Calculated properties

Formula; Space group; experiment; Theory; Remark; Result
trigonal WSiC2; P3m1, No. 156; -; PET-MAD-S 1.6 (machine-learned potential); -; "shear modulus (Hill average) 81.78 GPa; Young's modulus (Hill average) 220.1 GPa; elastic constant C11 373.6 GPa; elastic constant C12 158.1 GPa; elastic constant C13 142.1 GPa; elastic constant C33 530.6 GPa"
rhombohedral TiHfCO; R3m, No. 160; -; SevenNet-l3i5 (machine-learned potential); -; "shear modulus (Hill average) 80.06 GPa; Young's modulus (Hill average) 209.3 GPa; elastic constant C11 317.5 GPa; elastic constant C12 138.7 GPa; elastic constant C13 115.7 GPa; elastic constant C33 265.4 GPa"
rhombohedral ordered PbS0.5Se0.5; R-3m, No. 166; -; PET-OMat-S (machine-learned potential); -; "shear modulus (Hill average) 24.33 GPa; Young's modulus (Hill average) 62.44 GPa; energy relative to the C2/m structure -2.01 meV/atom; Poisson's ratio (Hill average) 0.283; longitudinal speed of sound in a polycrystal 3.243 km/s; transverse speed of sound in a polycrystal 1.784 km/s"
rock-salt InN; -; -; DFT-r2SCAN; -; "shear modulus (Hill average) 110.0 GPa; Young's modulus (Hill average) 275.8 GPa; energy relative to the wurtzite structure 168.9 meV/atom; Poisson's ratio (Hill average) 0.253; longitudinal speed of sound in a polycrystal 6.266 km/s"
Sr2ZrRuO6; P4/mmm; -; SevenNet-l3i5 (machine-learned potential); -; "shear modulus (Hill average) 76.54 GPa; Young's modulus (Hill average) 199.1 GPa; elastic constant C11 270.7 GPa; elastic constant C12 153.2 GPa; elastic constant C13 90.58 GPa; elastic constant C33 291.5 GPa"
rock-salt SnS; -; SnS (Pnma): shear modulus = 14.5 GPa (ultrasonic pulse echo), Young's modulus = 39.6 GPa (ultrasonic pulse echo), Poisson's ratio = 0.37 (ultrasonic pulse echo), longitudinal speed of sound = 3715 m/s (ultrasonic pulse echo), transverse speed of sound = 1701 m/s (ultrasonic pulse echo); DFT-PBEsol; -; "shear modulus (Hill average) 33.34 GPa; Young's modulus (Hill average) 84.51 GPa; energy relative to the Pnma structure 37.98 meV/atom; Poisson's ratio (Hill average) 0.267; longitudinal speed of sound in a polycrystal 4.458 km/s; transverse speed of sound in a polycrystal 2.513 km/s"
LiMg2; P-6m2; -; MEAM (force field); -; "shear modulus (Hill average) 9.17 GPa; Young's modulus (Hill average) 24.52 GPa; energy relative to the P-3m1 structure -5.57 meV/atom"
2H-WS2; P63/mmc; WS2 (P63/mmc): Young's modulus = 302.4 GPa (monolayer); GFN1-xTB (tight binding); doubtful: it relaxed to a cell whose proportions differ from the given one's by over 8%; "shear modulus (Hill average) 36.81 GPa; Young's modulus (Hill average) 92.51 GPa; elastic constant C11 204.9 GPa; elastic constant C12 40.06 GPa; elastic constant C13 15.27 GPa"